At the DFT (PBEsol) level, the band of the symmetric Ga-C stretch of CH3 bonded to Ga (mixed with the Ga-O stretch of O bonded to Ga and Si; motion of the slab's own bonds; 2 modes per cell) at the reacting site after the step O-SiMe3* + GaMe3 → O-GaMe2* + SiMe4 (earlier: SiMe3(NMe2) binds at O-H and loses NMe2 as HNMe2) on α-cristobalite SiO₂(101) surface with 4.9 single silanol groups per nm² (1.6 nm² cell) (remark: the product may have lower forms) shows an average length of the bonds undergoing the stretching vibration of 1.941 angstrom.